DFT results

Q: What does r2SCAN meta-GGA give for TiNbPtSi3 [Amm2]?
A: The near-Fermi-level density of states (DOS, window half-width ≈ 0.2 eV) is 0.411 states/eV per atom.

Q: What does r2SCAN meta-GGA give for Ru7Ni [No. 225]?
A: The near-Fermi-level density of states (DOS, window half-width ≈ 0.2 eV) is 0.868 states/eV per atom.

Task: estimate the r2SCAN meta-GGA result for Pd5Ru [No. 12] (under uniaxial strain of +1.6% in the [100] direction).
Answer: near-Fermi-level density of states (DOS, window half-width ≈ 0.2 eV) 1.556 states/eV per atom, energy relative to the unstrained structure 2.349 meV/atom and applied uniaxial stress (σ > 0 for tension) 3.152 GPa

Q: What does DFT-LDA give for AgTi [No. 123]?
A: The near-Fermi-level density of states (DOS, window half-width ≈ 0.2 eV) is 1.113 states/eV per atom, the mean magnitude of the group velocity on the Fermi surface is 4.060 10⁵ m/s, the arithmetic mean of the Voigt and Reuss shear moduli is 43.91 GPa, the E_VRH is 119.3 GPa, the second-order elastic constant C11 is 179.3 GPa and the second-order elastic constant C12 is 117.3 GPa.

Task: estimate the vdW-DF-cx result for Ni3Hf3Ge2Si [No. 189] ((10-10) in-plane biaxial strain of +3.6%, no out-of-plane cell relaxation).
Answer: near-Fermi-level density of states (DOS, window half-width ≈ 0.2 eV) 0.536 states/eV per atom

Q: What does optB88-vdW give for ordered GaAs0.5Sb0.5 [No. 160] (+1% biaxial strain parallel to (10-10))?
A: The near-Fermi-level density of states (DOS, window half-width ≈ 0.2 eV) is 0.034 states/eV per atom.

Task: estimate the DFT-LDA result for Al2InNSb2 [No. 8].
Answer: near-Fermi-level density of states (DOS, window half-width ≈ 0.2 eV) 0.215 states/eV per atom

Task: estimate the N12 result for AlZnBa2 [No. 44] (remark: doubtful: the k-mesh, or the interpolation on it, may be too coarse).
Answer: near-Fermi-level density of states (DOS, window half-width ≈ 0.2 eV) 0.705 states/eV per atom and mean magnitude of the group velocity on the Fermi surface 3.744 10⁵ m/s

Q: What does LDA (VWN) give for WSnS2Se2 [No. 164]?
A: The near-Fermi-level density of states (DOS, window half-width ≈ 0.2 eV) is 0.276 states/eV per atom.

Q: What does HSE06 hybrid DFT give for Pt4MgCa2Ge3 [No. 115] ((110) in-plane biaxial strain of -3%, no out-of-plane cell relaxation)?
A: The near-Fermi-level density of states (DOS, window half-width ≈ 0.2 eV) is 0.398 states/eV per atom.

Q: What does OFR2 give for WLuMg2O6 [No. 12]?
A: The near-Fermi-level density of states (DOS, window half-width ≈ 0.2 eV) is 0.490 states/eV per atom.

Q: What does r2SCAN meta-GGA give for CuLi7 [No. 65]?
A: The near-Fermi-level density of states (DOS, window half-width ≈ 0.2 eV) is 0.347 states/eV per atom.

Task: estimate the LAK result for SnGaFeZr6 [No. 174] (-2% biaxial strain parallel to (0001)).
Answer: near-Fermi-level density of states (DOS, window half-width ≈ 0.2 eV) 1.100 states/eV per atom

Task: estimate the TM result for Al3N2As [No. 119].
Answer: near-Fermi-level density of states (DOS, window half-width ≈ 0.2 eV) 0.074 states/eV per atom

Q: What does DFT (PBEsol) give for CuSrGe3 [No. 107] (keeping the SrPdGe3 lattice)?
A: The near-Fermi-level density of states (DOS, window half-width ≈ 0.2 eV) is 0.244 states/eV per atom.

Q: What does optB86b-vdW give for AlMn3Ta2 [No. 123] (-2.4% biaxial strain parallel to (110))?
A: The near-Fermi-level density of states (DOS, window half-width ≈ 0.2 eV) is 0.864 states/eV per atom, the spin polarization near the Fermi level is -69.33 %, the highest spin moment of any atom is 0.828 Bohr magnetons, the energy relative to the unstrained structure is 19.66 meV/atom and the avg. in-plane stress (+ = tension) is -10.24 GPa.

Task: estimate the HSE06 hybrid DFT result for Pd7Sn3 [C2/m] (+3% biaxial strain in the (001) plane).
Answer: near-Fermi-level density of states (DOS, window half-width ≈ 0.2 eV) 0.311 states/eV per atom, energy relative to the unstrained structure 15.57 meV/atom and avg. in-plane stress (+ = tension) 4.697 GPa

Q: What does DFT (PBEsol) give for Pd5Ti3 [No. 123] (under an applied pressure of 15 GPa)?
A: The near-Fermi-level density of states (DOS, window half-width ≈ 0.2 eV) is 0.627 states/eV per atom.

Q: What does DFT-LDA give for GaCoFe [No. 156]?
A: The near-Fermi-level density of states (DOS, window half-width ≈ 0.2 eV) is 0.587 states/eV per atom, the spin polarization near the Fermi level is -13.78 % and the highest spin moment of any atom is 2.524 Bohr magnetons.

Task: estimate the LDA+SOC result for PdZr3Hf3Sb2 [No. 189].
Answer: near-Fermi-level density of states (DOS, window half-width ≈ 0.2 eV) 0.699 states/eV per atom

Q: What does DFT-LDA give for PbSi3CGe3 [P3m1]?
A: The near-Fermi-level density of states (DOS, window half-width ≈ 0.2 eV) is 0.126 states/eV per atom.

Task: estimate the r2SCAN meta-GGA result for orthorhombic WB (under uniaxial strain of +1.6% in the [010] direction).
Answer: near-Fermi-level density of states (DOS, window half-width ≈ 0.2 eV) 0.391 states/eV per atom, mean magnitude of the group velocity on the Fermi surface 6.801 10⁵ m/s, energy relative to the unstrained structure 3.064 meV/atom and applied uniaxial stress (σ > 0 for tension) 5.450 GPa

Q: What does PBEsol+SOC give for ZrNbNi2Si4 [P4mm]?
A: The near-Fermi-level density of states (DOS, window half-width ≈ 0.2 eV) is 0.704 states/eV per atom.

Task: estimate the HSE06 hybrid DFT result for β-MoB [No. 63] (under uniaxial strain of -1.6% in the [010] direction) (remark: doubtful: the k-mesh, or the interpolation on it, may be too coarse).
Answer: near-Fermi-level density of states (DOS, window half-width ≈ 0.2 eV) 0.330 states/eV per atom and mean magnitude of the group velocity on the Fermi surface 7.450 10⁵ m/s

Task: estimate the TASK result for Ba2HfNbO6 [Fm-3m] (+1% biaxial strain in the (111) plane).
Answer: near-Fermi-level density of states (DOS, window half-width ≈ 0.2 eV) 0.254 states/eV per atom

Task: estimate the LDA+SOC result for GaAu2Mn [No. 225] (keeping the MnRh2Ga lattice).
Answer: near-Fermi-level density of states (DOS, window half-width ≈ 0.2 eV) 0.384 states/eV per atom, highest spin moment of any atom 3.243 Bohr magnetons and maximum absolute m_orb over all atomic sites 0.017 Bohr magnetons

Task: estimate the DFT (PBEsol) result for Sc3Ru2Ga [P4/mmm] (-1% biaxial strain in the (001) plane).
Answer: near-Fermi-level density of states (DOS, window half-width ≈ 0.2 eV) 0.484 states/eV per atom, energy relative to the unstrained structure 2.102 meV/atom and avg. in-plane stress (+ = tension) -2.232 GPa

Q: What does BEEF-vdW give for Ga3ZnFe4 [No. 166] (under uniaxial strain of -2.4% in the [1-100] direction)?
A: The near-Fermi-level density of states (DOS, window half-width ≈ 0.2 eV) is 1.202 states/eV per atom, the spin polarization near the Fermi level is -74.21 % and the highest spin moment of any atom is 1.362 Bohr magnetons.

Task: estimate the DFT (PBEsol) result for Zr3O [No. 182] (+1.5% biaxial strain parallel to (11-20)).
Answer: near-Fermi-level density of states (DOS, window half-width ≈ 0.2 eV) 0.734 states/eV per atom, energy relative to the unstrained structure 4.816 meV/atom and avg. in-plane stress (+ = tension) 2.959 GPa

Task: estimate the DFT (PBEsol) result for GaCo2Ir2Mn2Si [No. 115] (-0.75% biaxial strain parallel to (001)).
Answer: near-Fermi-level density of states (DOS, window half-width ≈ 0.2 eV) 0.369 states/eV per atom, spin polarization near the Fermi level 95.39 %, highest spin moment of any atom 3.258 Bohr magnetons, energy relative to the unstrained structure 0.908 meV/atom and avg. in-plane stress (+ = tension) -1.537 GPa

Q: What does PBEsol+SOC give for Al2OsB2 [No. 127]?
A: The near-Fermi-level density of states (DOS, window half-width ≈ 0.2 eV) is 0.244 states/eV per atom.

Q: What does HSE12 give for Zn2Fe2LaC [No. 123] (keeping the LaRu2Zn2C lattice)?
A: The near-Fermi-level density of states (DOS, window half-width ≈ 0.2 eV) is 0.317 states/eV per atom, the spin polarization near the Fermi level is 16.47 % and the highest spin moment of any atom is 3.014 Bohr magnetons.